formula  symmetry  case  theory  remark  density of states N(E) averaged over approximately EF ± 0.4 eV [states/eV per atom]
Zr₂AuAg  P4/mmm  neutral V_Zr center, supercell size: 32 atoms  DFT-PBEsol  -  1.006
HfRh₃Ge₂  P6₃/mmc  neutral V_Rh center (14-fold site), supercell size: 36 atoms  DFT-PBEsol  -  0.413
CaLa2Pd3  P4/mmm  Sr substituting for La, 1 in 8  DFT-PBEsol  -  0.565
Mo3Re2S10  Cm  neutral Re vacancy (site 2 of 2), 30-atom cell  HSEsol+SOC  doubtful: the average over energy may be far from the value at the Fermi level itself, and can even change the other way  0.205
ZrPdGe  P2₁/m  neutral Pd_Zr center (next to 5 Ge, 6 Pd and 4 Zr), supercell size: 36 atoms  DFT-r2SCAN  -  0.361
Sc₂SbSe  Pnma  Sn_Sb center, on 1 of 8 sublattice sites  DFT-r2SCAN  -  0.477
Y8SiBi3Te4  R-3m  neutral Te vacancy (site 2 of 2), 32-atom cell  DFT-r2SCAN  -  0.385
CaYAgAl  F-43m  -  r2SCAN+SOC  -  0.519
Zr₂PdNiCu₂Ga₂  P-4m2  neutral V_Zr center, supercell size: 32 atoms  r2SCAN+rVV10  -  0.453
Mg₇Sc  I4/mmm  neutral Mg_Sc center, supercell size: 72 atoms  DFT-r2SCAN  -  0.504
Zr₅Si₃  Fmmm  Mo_Zr center (14-fold site), on 1 of 20 sublattice sites  DFT-r2SCAN  -  0.846
SrMgNiGa  R3m  La substituting for Sr, 1 in 8  DFT-r2SCAN  -  0.623